Zn5Ga (Cmmm, no. 65) | r2SCAN | formation energy: 0.05 eV/atom